crystal	case	method	remark	enthalpy minus the summed enthalpies of the isolated reactants, all at 298 K [kJ/mol]
reactant complex of the gas-phase abstraction Ti(N(CH3)2)3Cp + H → Ti(CH3NCH2)(N(CH3)2)2Cp + H2	doublet	r2SCAN-D4//ωB97X-D3(BJ)	not checked against measurements	-1.6
product adduct of the vapor-phase abstraction step GaF3 + H → GaF2 + HF	doublet	r2SCAN-D4//ωB97X-D3(BJ)	not checked against measurements	-98.1
the reactant complex of the gas-phase reaction SiCl3(CH2CH2CH3) + Si(OCH3)(OSiH3)3 → SiCl2(OCH3)(CH2CH2CH3) + SiCl(OSiH3)3	singlet; second reactant: a molecular model of a methoxy group; surface modeled: silica	ωB97M-V//ωB97X-D3(BJ)	not checked against measurements	-27.7
pre-reaction complex of the gas-phase ligand exchange RuCl2(CO)3 + Si2H6 → RuHCl(CO)3 + SiH3SiH2Cl	singlet	r2SCAN-D4//ωB97X-D3(BJ)	not checked against measurements	-57.8
intermediate in the gas-phase ligand-exchange reaction NiCl2 + AlH3 → NiHCl + AlH2Cl	triplet, with both the old and the new bonds	PBE0-D3(BJ)//ωB97X-D3(BJ)	not checked against measurements	-182.3
intermediate of the gas-phase reaction WCl5 + Si(NH2)4 → W(NHSi(NH2)3)Cl4 + HCl	doublet, whose only reacting bonds are the old H-N and the new W-N; second reactant: a molecular model of an amino group; surface modeled: silicon nitride	PW6B95-D3(BJ)//ωB97X-D3(BJ) (ωB97X-V for some structures)	not checked against measurements; strong spin-orbit coupling is left out	-43.8
product complex of the gas-phase reaction CoCp(CO)2 + Si(NH2)4 → Co(NH2)(CO)2 + Si(NH2)3(cyclo[CHCHCHCHCH])	singlet; second reactant: a molecular model of an amino group; surface modeled: silicon nitride	PW6B95-D3(BJ)//ωB97X-D3(BJ)	not checked against measurements	131.1
intermediate of the gas-phase silylation Rh(acac)(cod) + Si2H6 → Rh(SiH3)(cod) + SiH3OC(CH3)(CHC(CH3)(O))	singlet, whose only reacting bonds are the old Rh-O and the new Rh-Si; acac: acetylacetonate, cod: 1,5-cyclooctadiene	PBE0-D3(BJ)//ωB97X-D3(BJ)	not checked against measurements	-27.1